Computed values

compound; space group; system; method; remark; result
Cu1 Hf1 Zn1; P-62m, no. 189; -; PET-OMAD-S (machine-learned potential); -; "Hill-averaged shear modulus GH 49.76 GPa; Young's modulus (Voigt–Reuss–Hill average) 132.1 GPa; C11 193.3 GPa; C12 72.97 GPa; C13 119.0 GPa; C33 142.5 GPa"
Au2 Si2 Yb1(100) slab; I4/mmm, no. 139; t_film = 4.3 Å; HSE03; doubtful; work function Φ 4.23 eV